Calculated properties

CdGa4As4S in R3m, wavelength: 10600
functional: crystal optics for second-harmonic generation (r²SCAN+rVV10's bands, shifted to HSE06's gap)
birefringent walk-off at the best phase-matching orientation for a 10600 nm pump: 1.4 °
10600 nm birefringence: 0.094
shortest phase-matching SHG output wavelength: 1119 nm